DFT results

r²SCAN gives SrAlO2F in P1, no. 1 a formation enthalpy of -3.55 eV per atom. r²SCAN predicts that TlOsO3 in P-31c, no. 163 has a K0 of 32 GPa. G₀W₀@HSE06 predicts that Sc2MoN3 in C222, no. 21 (start: HSE06) has a HSE06+G0W0 band gap of 0.87 eV, a spin-conserving Eg^dir (G0W0/HSE06) of 1.28 eV, an energy separation between spin-up and spin-down conduction band minima from one-shot GW on HSE06 of 0.00 eV and a valence band edge spin splitting (HSE06+G0W0) of 0.00 eV. r2SCAN+rVV10 predicts that Cu2SiO3(SeO3) in P-1 has a density of 4.18 g cm⁻³, an E_compound − E_competing phases of 42 meV atom⁻¹ and a cohesive energy of 4.74 eV per atom.